Computed values

With LC-ωPBE-D3(BJ)/SMD//B3LYP-D4, we obtain for hydrated F⁻ and NH4⁺ cleaving the Ge-Ge bond of Ge(GeH3)2(OH)-GeH3, a cluster model of Ge (extra explicit H2O: 3, etchant: 1 mol/L, preassociated, pathway: direct, no adduct) (remark: this method missed its lab check; no saddle was found, so a constrained structure stands in for it) a Gibbs energy of the first transition state relative to the separated reactants (Ge-F forms and Ge-Ge breaks, 25 °C) of 137.2 kJ/mol. With ωB97M-V/SMD//B3LYP-D4, we obtain for the aqueous cleavage of the Si-O bond of Si(OSiH3)(OH)2-OSiH3 (a cluster model of SiO2) by acid hydrolysis with H3O⁺ (1 further explicit water, etchant at 1 mol/L, associative path) (remark: this method missed its lab check; in ωB97M-V/SMD it lies below a neighboring minimum, so is no barrier from that side; with so few waters the separated reactants lie too high, so the etchant seems too reactive) a Gibbs energy of the first transition state relative to the separated reactants (Si-O forms and H transfer, 25 °C) of 75.7 kJ/mol. With LC-ωPBE-D3(BJ)/SMD//B3LYP-D4, we obtain for aqueous Ge-Ge bond cleavage of Ge(OH)-Ge by OH⁻, ten-atom germanium cage capped with H, corner site, as on the (111) face (cluster model) (adduct-free direct pathway, 1 M etchant, 3 added explicit waters) (remark: this method missed its lab check; the vibrations don't confirm a saddle) a Gibbs energy of the first transition state relative to the separated reactants (Ge-O forms and Ge-Ge breaks, 25 °C) of 88.6 kJ/mol. With LC-ωPBE-D3(BJ)/SMD//B3LYP-D4, we obtain for H3PO4-mediated Si–N bond hydrolysis in SiF3–NHCH3 (SiCN cluster model) in water (extra explicit waters: 3, etchant: 1 M, mechanism: associative) (remark: this method missed its lab check; no saddle was found, so a constrained structure stands in for it; in ωB97M-V/SMD it lies below a neighboring minimum, so is no barrier from that side) a Gibbs energy of the first transition state relative to the separated reactants (Si-O forms, 25 °C) of 28.8 kJ/mol. With ωB97M-V/SMD//B3LYP-D4, we obtain for aqueous Si-O hydrolysis of low-k OSG (cluster model Si(CH3)(OH)2-OH) (in neat water with 3 additional explicit waters, associative route) (remark: this method missed its lab check; in ωB97M-V/SMD it lies below a neighboring minimum, so is no barrier from that side) a Gibbs energy of the first transition state relative to the separated reactants (Si-O forms and 2 H transfers, 25 °C) of 111.9 kJ/mol and a Gibbs energy of the second transition state relative to the separated reactants (Si-O breaks and 2 H transfers, 25 °C) of 111.9 kJ/mol. Calculations on the aqueous cleavage of the Ge-Cl bond of Ge(OH)3-Cl by HCl (3 further explicit waters, etchant at 1 mol/L, its parts already together, associative path) with LC-ωPBE-D3(BJ)/SMD//B3LYP-D4 (remark: this method missed its lab check; in ωB97M-V/SMD it lies below a neighboring minimum, so is no barrier from that side) yield a Gibbs energy of the first transition state relative to the separated reactants (Ge-Cl forms, 25 °C) of 24.7 kJ/mol and a Gibbs energy of the second transition state relative to the separated reactants (Ge-Cl breaks, 25 °C) of 24.8 kJ/mol. With ωB97M-V/SMD//B3LYP-D4, we obtain for Si–O bond cleavage by aqueous F⁻ in the low-k organosilicate cluster model Si(CH3)2(OH)-OSi(OH)3 (extra explicit waters: 3, etchant: 1 M, mechanism: associative) (remark: this method missed its lab check; no saddle was found, so a constrained structure stands in for it; in ωB97M-V/SMD it lies below a neighboring minimum, so is no barrier from that side) a Gibbs energy of the first transition state relative to the separated reactants (Si-F forms, 25 °C) of 51.4 kJ/mol. Calculations on the aqueous-phase scission of the Si-O linkage by H2PO4⁻ in the Si(CH3)2(OH)-OSiH3 cluster representing an organosilicate low-κ dielectric (extra explicit waters: 3, etchant: 1 M, mechanism: associative) with LC-ωPBE-D3(BJ)/SMD//B3LYP-D4 (remark: this method missed its lab check; in ωB97M-V/SMD it lies below a neighboring minimum, so is no barrier from that side) yield a Gibbs energy of the first transition state relative to the separated reactants (Si-O forms and H transfer, 25 °C) of 86.2 kJ/mol.